Simulation summary

clean Mo(110) surface, reaction SiMe2(nBu)(NMe2) → C8H20NSi* + H* (by C-H scission; SiMe2(nBu)(NMe2) = butyl(dimethylamino)dimethylsilane), in-plane cell area 1.12 nm²; r2SCAN+rVV10 (remark: this method missed its lab check on barriers; crowded by its periodic images); activation energy from the adsorbed state 0.44 eV; TS energy relative to separated reactants -1.22 eV
4H-SiC, Mn_Si, 4H polytype, charge +1, spin 1, on the hexagonal site of Si, about C3v symmetry, nucleus: Mn with 4 C at 1.91 to 1.92 Å, part of the defect and with the most spin; DFT-HSE06 (remark: may be spin-contaminated); net spin within the atom's Voronoi cell 2.759 electrons; integrated s spin density inside the atomic PAW sphere 0.023 electrons; p-orbital spin population in the atom's PAW sphere -0.040 electrons; d-projected spin magnetization within the atom's PAW sphere 2.710 electrons
SiO2 on Ge(001), O atom (bonded to 2 Si at 1.62 Å with an angle of 127°; 5.0 Å into the amorphous SiO2 from the interface) in a stack; HSE06 ΔSCF (remark: atoms' shifts narrowly missed their lab check; one small model of the interface); O 1s core-level shift with respect to the mean binding energy in the a-SiO2 interior -0.03 eV
amorphous HfO2 surface with OH at an areal density of 6.7 nm⁻², surface Hf atom (bonded to 6 O, and to Cl of the adsorbate; 3.1 Å below the adsorbate-free surface's top heavy atom) beside intact adsorbed HfCl4, θ = 0.84 nm⁻²; HSE06 ΔSCF on r2SCAN+rVV10 geometries (remark: its lab check passed, but had no case like this; one small patch, and a learned potential made the glass; less sure for a transition metal in a compound); Hf 4f7/2 chemical shift referenced to the substrate's own Hf 4f7/2 line 0.59 eV
Si32C16O48H32 model of organosilicate glass (SiCOH) in which one bridge in four is CH2, reaction Si-O + H2 → Si-H + H-O of one molecule with one Si-O bond, at a typical Si–O–Si linkage of 144°, breaking bond 1.63 Å, target Si bonded to 4 O, leaving O to 2 Si; r2SCAN on r2SCAN+rVV10 geometries (remark: barely checked against measurements; the glass is a bond-switching model; probably about 0.2 eV too low, to judge by coupled cluster on molecules); E(TS) − E(free molecule) − E(empty glass) 2.95 eV; energy barrier relative to the most stable pre-reaction complex at the bond 2.99 eV
tetragonal ZrO2 (P42/nmc) doped with nitrogen on 3.12% of the anion sites, charge-balanced by oxygen vacancies on 1.56% of the O sites, unstrained Zr32O61N2 supercell; DFT-HSE06 (remark: not checked against measurements); smallest pseudocubic lattice constant 5.078 Å; middle pseudocubic lattice parameter 5.082 Å; largest pseudocubic lattice parameter 5.181 Å
anatase TiO2, N_O-H_i pair, minimum-energy configuration at every charge state; DFT-HSE06 (remark: not checked against measurements); defect relaxation volume for q = 0 2.4 Å^3; biaxial strain coefficient of the formation energy, (001) plane, tensile strain positive, charge state q = 0 -38 meV/%; rate of change of the formation energy with uniaxial-stress tensile strain along [100], q = 0, lowest value over orientations -33 meV/%; highest slope of formation energy vs. tensile strain among defect orientations, uniaxial stress along [100], charge 0 3 meV/%
the gas-phase dissociative electron attachment e⁻ + Ge(NMe2)2 → Ge(NMe2)⁻ + NMe2; r2SCAN-D4//ωB97X-D3(BJ) (remark: not checked against measurements; a ground state's spin is unsure); thermochemical threshold at 0 K 2.24 eV